SrNiIrZn (space group R3m) was studied in DFT-r2SCAN, where its interband imaginary permittivity ε″ at 3 eV equals 16 and its interband imaginary permittivity ε″ at 5 eV equals 3.6.
Within DFT-r2SCAN, Rh5In4Sn (space group P4/mmm) is found to have an interband imaginary permittivity ε″ at 0.5 eV of 33, an interband imaginary permittivity ε″ at 0.75 eV of 18, an interband imaginary permittivity ε″ at 1 eV of 17, an interband imaginary permittivity ε″ at 1.25 eV of 15, an interband imaginary permittivity ε″ at 1.5 eV of 14 and an interband imaginary permittivity ε″ at 2 eV of 14.